Calculated properties

## NH2 adsorbed on Ir(211) already carrying 1.8 CH2CHCH2 adsorbates per square nanometre, simulation cell of 1.09 nm² in the surface plane
rev-vdW-DF2 results
shortest bond from adsorbate N to surface Ir: 2.09 Å
N-H bond length within the adsorbate: 1.02 Å